crystal & space group & system & theory & remark & result \\
\hline
amorphous In2O3 (a-In2O3) & - & O atom (neighbours In at 2.11 Å (which has 5 O), In at 2.14 Å (5 O), In at 2.33 Å (6 O), In at 2.39 Å (6 O); 2.53 Å from the defect) at an O vacancy (charge +2; the missing O was bonded to 3 In; nearest metals In at 2.3 Å, In at 2.3 Å, In at 2.6 Å, In at 3.0 Å and In at 3.5 Å) & HSE06 ΔSCF on r2SCAN geometries & not checked against measurements; a learned potential made the glass; includes a lasting rearrangement of the glass; without the cell's charged background, about 0.2 eV higher per unit of positive charge & O 1s XPS binding energy shift vs. the mean over O atoms in the defect-free film 0.19 eV \\
(0001)-oriented wurtzite-phase ZnO, surface-hydroxylated to 5.6 bridging OH groups/nm² & - & O atom (in C5H14NOSn; bonded to H and Sn, and to Zn of the surface; donating an H bond to O) of the adsorbed product of the step O-Sn(iPr)(NMe2)2* + H2O → O-Sn(iPr)(NMe2)(OH)* + HNMe2 (earlier: Sn(iPr)(NMe2)3 binds at O-H and loses NMe2 as HNMe2), adsorbate coverage of 0.92 per nm² & HSE06 ΔSCF on r2SCAN+rVV10 geometries & not checked against measurements; the slab has an unscreened polarization field; the product may have lower forms & O 1s chemical shift referenced to the oxygen atom bonded to 2 H in the free H2O molecule -5.50 eV \\
adsorbate-free Ir (111) facet & - & O atom (in CO; bonded to C) of the adsorbed product of the step Ni(CO)4 → Ni(CO)3* + CO*, adsorbate coverage of 0.98 per nm² & PBEsol ΔSCF on r2SCAN+rVV10 geometries & not checked against measurements; the product may have lower forms & BE(O 1s) + Φ(adsorbate-free surface) − BE(O 1s, O bonded to C in Ni(CO)4 gas) -2.55 eV \\
amorphous Ta2O5 film with TiN(001) top and bottom electrodes and 5.2 × 10¹⁴ cm⁻² of extra oxygen & - & O atom (bonded to 2 Ta at 1.88 to 1.97 Å with an angle of 138°; 2.5 Å from the defect's centre; 4.1 Å into the amorphous Ta2O5 from the electrode's outer plane) at interstitial O (1.8 Å into the amorphous Ta2O5 from the electrode's outer plane) in a stack & PBEsol ΔSCF on r2SCAN geometries & atoms' shifts narrowly missed their lab check; one small model of the interface; includes a wider rearrangement of the stack; the shift's zero is unsure by a few tenths of an eV & ΔBE(O 1s) vs. the defect-free a-Ta2O5 average at 3–5.5 Å from the metal -0.22 eV; initial-state contribution to the O 1s core-level shift relative to the average line 3 to 5.5 Å from the metal in defect-free amorphous Ta2O5 -0.07 eV; O 1s final-state shift relative to the mean line of defect-free amorphous Ta2O5 between 3 and 5.5 Å from the metal -0.15 eV \\
Si(111):H with a single H on every topmost Si atom & - & O atom (in C3H7O; bonded to C, and to Si of the surface) of reacted acetone (turned into C3H7O (with H from the slab, on Si)), adsorbate coverage of 0.87 per nm² & PBEsol ΔSCF on r2SCAN+rVV10 geometries & not checked against measurements; other products may be lower & core-level O 1s binding-energy shift (relative to O bonded to C in gaseous acetone) -1.72 eV \\
amorphous In-Zn oxide (In:Zn = 2:1) & - & O atom (neighbours Zn at 1.94 Å (which has 4 O), Zn at 1.95 Å (4 O), Zn at 1.96 Å (4 O), Zn at 1.97 Å (4 O); 2.59 Å from the defect) at an O vacancy holding one H (charge +1; as H on metal; the missing O was bonded to 2 In and 2 Zn; nearest metals Zn at 2.2 Å, Zn at 2.3 Å, In at 2.3 Å, In at 2.6 Å and In at 3.0 Å) & HSE06 ΔSCF on r2SCAN geometries & not checked against measurements; a learned potential made the glass; without the cell's charged background, about 0.2 eV higher per unit of positive charge & O 1s XPS binding energy shift vs. the mean over O atoms in the defect-free film 0.52 eV \\
Al2O3 on GaN(0001) & - & O atom (bonded to 4 Ga at 1.97 to 2.14 Å; 0.2 Å from the defect's centre; 1.6 Å into the GaN from the interface at the Ga face (0001) of GaN) at an N vacancy (charge +3; 1.5 Å into the GaN from the interface at the Ga face (0001) of GaN) in a stack & r2SCAN ΔSCF on HSE06 geometries & atoms' shifts narrowly missed their lab check; one small model of the interface; the glass has partly ordered; includes a wider rearrangement of the stack; atoms move off their sites; includes this model's interface dipole & O 1s core-level shift with respect to the mean binding energy in the interior of a-Al2O3 without the defect 0.98 eV \\
amorphous InZnO_x (In/Zn = 5/1) & - & O atom (of a hydroxyl; neighbours Zn at 1.91 Å (which has 5 O), In at 2.10 Å (5 O); H at 1.005 Å; 1.0 Å from the defect) at interstitial H (charge -1; as a hydroxyl; nearest metals Zn at 2.3 Å, Zn at 2.6 Å, In at 2.7 Å, In at 2.7 Å and In at 3.0 Å) & LAK ΔSCF on r2SCAN geometries & a learned potential made the glass; it may ionize in a larger cell; metals trap two of the electrons, and in HSE06 such forms are almost never as stable as charge +1; includes a lasting rearrangement of the glass; without the cell's charged background, about 0.2 eV higher per unit of positive charge & O 1s XPS binding energy shift vs. the mean over O atoms in the defect-free film 1.05 eV \\
amorphous 2:3:1 indium-gallium-zinc oxide & - & O atom (neighbours Ga at 1.80 Å (which has 4 O), In at 2.09 Å (5 O), In at 2.15 Å (5 O); 3.24 Å from the defect) at an O vacancy (charge +2; the missing O was bonded to 2 Ga and 1 Zn; nearest metals Ga at 1.7 Å, Ga at 2.3 Å, Zn at 2.5 Å, Ga at 3.4 Å and Zn at 3.7 Å) & HSE06 ΔSCF on r2SCAN geometries & not checked against measurements; a learned potential made the glass; includes a lasting rearrangement of the glass; without the cell's charged background, about 0.2 eV higher per unit of positive charge & O 1s XPS binding energy shift vs. the mean over O atoms in the defect-free film 0.12 eV \\
ZrO2 on Al2O3 (both amorphous) & - & O atom (bonded to 3 Zr at 2.00 to 2.14 Å; 2.8 Å from the defect's centre; 4.2 Å into the amorphous ZrO2 from the interface) at an O vacancy (charge 0; 5.6 Å into the amorphous ZrO2 from the interface) in a stack & r2SCAN ΔSCF on HSE06 geometries & atoms' shifts narrowly missed their lab check; one small model of the interface & O 1s chemical shift relative to the same atom in the absence of the defect -0.09 eV \\
amorphous Al2O3 on amorphous InGa3Zn2O8 & - & O atom (bonded to 4 Al at 1.89 to 2.13 Å; 2.6 Å from the defect's centre; 1.9 Å into the amorphous Al2O3 from the interface) at an O vacancy (charge 0; 1.9 Å into the amorphous Al2O3 from the interface) in a stack & PBEsol ΔSCF on HSE06 geometries & atoms' shifts narrowly missed their lab check; one small model of the interface & O 1s chemical shift relative to the same atom in the absence of the defect 0.61 eV; initial-state contribution to the O 1s core-level shift relative to the same atom without the defect 0.69 eV; core-hole screening contribution to the O 1s shift with respect to the same atom in the absence of the defect -0.08 eV \\
amorphous 3:2:1 indium-gallium-zinc oxide & - & O atom (of a hydroxyl; neighbours Ga at 1.96 Å (which has 5 O), In at 2.21 Å (5 O), In at 2.46 Å (6 O); H at 0.974 Å; 0.97 Å from the defect) at an O vacancy holding two H (charge +2; as one H on metal and a hydroxyl; the missing O was bonded to 2 In and 2 Ga; nearest metals Ga at 1.7 Å, In at 2.3 Å, In at 2.4 Å, Ga at 2.6 Å and In at 3.5 Å) & LAK ΔSCF on r2SCAN geometries & a learned potential made the glass; without the cell's charged background, about 0.2 eV higher per unit of positive charge & O 1s XPS binding energy shift vs. the mean over O atoms in the defect-free film 1.66 eV \\
amorphous 5:1:3 indium-gallium-zinc oxide & - & hydroxyl's O at interstitial H (charge -1; with two electrons trapped on metals) & HSE06 ΔSCF on r2SCAN geometries & a learned potential made the glass; without the cell's charged background, about 0.2 eV higher per unit of positive charge; most sites may ionize in a larger cell; some sites aren't minima in HSE06; most sites include a lasting rearrangement of the glass; most sites are probably less stable than at charge +1 & site-averaged O 1s CLS (26 sites, site BE minus mean O BE in the defect-free film) 1.12 eV; XPS binding-energy shift of O 1s from the oxygen average in the defect-free film (lowest value among 26 sites) 0.21 eV; ΔBE(O 1s) relative to the O mean in the defect-free film (max of 26 sites) 2.07 eV; ΔBE(O 1s) vs. the defect-free film's O mean, avg. of the 10 sites bonded to 2 In + 1 Zn 1.05 eV; mean O 1s binding energy of the 4 sites bound to 3 In minus that of all O atoms in the defect-free film 1.04 eV \\
slab of GaN with SiO2-covered polar faces & - & added O atom (bonded to 3 Ga at 1.92 to 1.95 Å; 1.4 Å into the GaN from the interface at the Ga face (0001) of GaN) at an N vacancy with added O (charge -1; 1.4 Å into the GaN from the interface at the Ga face (0001) of GaN) in a stack & HSE06 ΔSCF & atoms' shifts narrowly missed their lab check; one small model of the interface; includes this model's interface dipole & O 1s core-level shift with respect to the mean binding energy in the interior of a-SiO2 without the defect -1.05 eV \\
amorphous GaZnO_x (Ga/Zn = 1/1) & - & O atom (neighbours Ga at 1.87 Å (which has 4 O), Zn at 1.97 Å (4 O), Zn at 2.05 Å (4 O), Zn at 2.07 Å (4 O)), no defects, quench #7 & HSE06 ΔSCF on r2SCAN geometries & not checked against measurements; a learned potential made the glass & O 1s XPS binding energy shift vs. the mean over O atoms in the defect-free film 0.27 eV \\
amorphous 1:1:2 indium-gallium-zinc oxide & - & O atom (neighbours Zn at 1.89 Å (which has 4 O), Zn at 1.91 Å (4 O), In at 2.13 Å (6 O)), no defects, quench #8 & r2SCAN ΔSCF & not checked against measurements; a learned potential made the glass & O 1s XPS binding energy shift vs. the mean over O atoms in the defect-free film -0.55 eV \\
amorphous In-Ga oxide (In:Ga = 2:1) & - & O atom (of a hydroxyl; neighbours In at 2.22 Å (which has 5 O), Ga at 2.22 Å (6 O), In at 2.43 Å (6 O); H at 0.971 Å; 0.97 Å from the defect) at interstitial H (charge +1; as a hydroxyl; nearest metals In at 2.6 Å, Ga at 2.6 Å, In at 2.7 Å, In at 2.8 Å and In at 3.5 Å) & r2SCAN ΔSCF & a learned potential made the glass; without the cell's charged background, about 0.2 eV higher per unit of positive charge & O 1s XPS binding energy shift vs. the mean over O atoms in the defect-free film 1.64 eV \\
amorphous InGaO_x (In/Ga = 3/1) & - & O atom (neighbours In at 2.05 Å (which has 4 O), In at 2.11 Å (6 O), In at 2.13 Å (4 O); 2.97 Å from the defect) at an O vacancy with one H 3.7 Å away (charge -1; as H on metal; the missing O was bonded to 2 In and 1 Ga; the metals nearest to the vacant site are In at 2.0 Å, In at 2.0 Å, In at 3.4 Å, In at 3.4 Å and In at 3.5 Å) & r2SCAN ΔSCF & not checked against measurements; a learned potential made the glass; metals trap two of the electrons, and in HSE06 such forms are almost never as stable as charge +1; without the cell's charged background, about 0.2 eV higher per unit of positive charge & O 1s XPS binding energy shift vs. the mean over O atoms in the defect-free film -0.68 eV \\
β-gallia & C2/m & Ga_i–Ca_Ga center, charge +2, on the Ga site with 4 O at 1.84 to 1.87 Å and the Ga site with 6 O at 1.94 to 2.07 Å, atom: O with 4 Ga at 1.88 to 2.22 Å and 1 Ca at 2.59 Å, 1.8 Å from the defect & r2SCAN ΔSCF & such values missed their lab check & O 1s XPS chemical shift vs. the equivalent site in the defect-free crystal 1.28 eV; O 1s BE shift referenced to the mean over O sites in the pristine host 1.38 eV; initial-state O 1s binding-energy shift with respect to the corresponding site in the pristine crystal 1.30 eV; core-hole screening component of the oxygen 1s XPS chemical shift vs. the same crystallographic site in the defect-free crystal -0.02 eV \\
amorphous Ga-Zn oxide (Ga:Zn = 1:2) & - & O atom (neighbours Ga at 1.83 Å (which has 4 O), Ga at 1.89 Å (4 O), Zn at 1.93 Å (4 O)), defect-free, quenched sample 3 & r2SCAN ΔSCF & not checked against measurements; a learned potential made the glass & O 1s XPS binding energy shift vs. the mean over O atoms in the defect-free film -0.09 eV \\
MgO & Fm-3m & B on Mg's site next to Ga on Mg's site, charge +2, atom: O with 1 B at 1.41 Å and 4 Mg at 2.18 to 2.24 Å, 1.4 Å from the defect & r2SCAN ΔSCF & such values missed their lab check & O 1s core-level shift (CLS) referenced to the ideal bulk crystal 2.66 eV; initial-state contribution to the O 1s core-level shift relative to the perfect crystal 2.51 eV; final-state relaxation contribution to the O 1s BE shift from the perfect-lattice value 0.15 eV \\
amorphous Ga-Zn oxide (Ga:Zn = 1:5) & - & O atom (neighbours Zn at 1.87 Å (which has 3 O), Zn at 1.89 Å (4 O), Zn at 1.89 Å (4 O), Zn at 2.20 Å (5 O); 3.66 Å from the defect) at an O vacancy (charge +2; the missing O was bonded to 4 Zn; nearest metals Zn at 2.3 Å, Zn at 2.4 Å, Zn at 2.6 Å, Zn at 3.3 Å and Zn at 3.4 Å) & HSE06 ΔSCF on r2SCAN geometries & not checked against measurements; a learned potential made the glass; without the cell's charged background, about 0.2 eV higher per unit of positive charge & O 1s XPS binding energy shift vs. the mean over O atoms in the defect-free film 0.61 eV \\
amorphous InZnO_x (In/Zn = 1/5) & - & O atom (neighbours Zn at 1.94 Å (which has 4 O), Zn at 1.96 Å (4 O), Zn at 1.96 Å (4 O), Zn at 2.03 Å (5 O)), no defects, quench #5 & LAK ΔSCF on r2SCAN geometries & not checked against measurements; a learned potential made the glass & O 1s XPS binding energy shift vs. the mean over O atoms in the defect-free film 0.19 eV \\
4H-SiC(0001) surface with one OH bonded to each topmost Si atom & - & O atom (bonded to C and Al; accepting 2 H bonds from O) of intact adsorbed AlMe2(OiPr), adsorbate coverage of 1.02 per nm² & r2SCAN ΔSCF on r2SCAN+rVV10 geometries & not checked against measurements; an idealized termination & chemical shift ΔEb of the O 1s photoelectron line, taking O attached to C and Al in gas-phase AlMe₂(OiPr) as zero -0.65 eV; initial-state part of the O 1s shift (relative to O bonded to C and Al in gaseous AlMe2(OiPr)) 0.60 eV; final-state (screening) part of the O 1s shift (relative to O bonded to C and Al in gaseous AlMe2(OiPr)) -1.25 eV \\